Calculated properties

Bi2NiRuO8 (Cmmm) by r2SCAN+U → energy above hull 55 meV/atom, density 8.01 g/cm³, formation energy with spin-orbit coupling -1.025 eV/atom
ScAg2Sn (Pmmn) by DFT-r2SCAN → interband ε2 (3 eV) 11, interband ε2 (5 eV) 8.5
ZnCo4O8 (C2/m) by r2SCAN+U shifted to the HSE06 gap → refractive index at long wavelengths 2.56, electronic permittivity 6.57, refractive index at 589 nm 2.83, birefringence at long wavelengths 0.428, birefringence at 589 nm 0.583, onset of direct absorption at 1 per μm 2.44 eV
Mg3PdPt2Ga3 (P-62m) by DFT-r2SCAN → interband ε2 (3 eV) 4.7, interband ε2 (5 eV) 6.4